Compound	Space group	Functional	ΔE$_{f}$ [eV atom⁻¹]
AgCuCdSiSe$_{4}$	I$\bar{4}$, No. 82	PET-OMat-S (machine-learned potential)	-0.4